crystal; space group; case; functional; result
CoCuAl; F-43m; -; r²SCAN; net magnetic moment 0.42 μB/atom
TiNbB2 (010); Amm2, No. 38; 9.8 Å thick film; r2SCAN+rVV10+SOC; density of states within about 0.2 eV of the Fermi level 0.585 states/eV per atom